First-principles data

| Formula | Symmetry | Case | Theory | Remark | Total magnetic moment per atom [μB per atom] |
|---|---|---|---|---|---|
| CrSn2O6 | P42/mnm, tetragonal | - | PBEsol+SOC | - | 0.22 |
| Ru5Rh3 | Im-3m | on the lattice of Ru5Co3 | DFT-HSE06 | doubtful | 1.49 |
| TaRuCoGa | F-43m | -1% biaxial strain in the (111) plane | HISS | - | 0.25 |
| MnB4 | Immm | - | optB88-vdW | - | 0.11 |
| Co3Ge2Te2 | R-3m, rhombohedral | - | DFT-PBEsol | - | 0.08 |
| NiCo4Ge2 | R-3m | -0.75% biaxial strain in the (0001) plane | DFT-r2SCAN | - | 0.39 |
| CrRhPtPd | P4mm | +3% biaxial strain in the (100) plane | vdW-DF2 | - | 0.00 |
| FeCoPt5 | R3m, rhombohedral | +0.5% uniaxial deformation along [0001] | optPBE-vdW | - | 0.87 |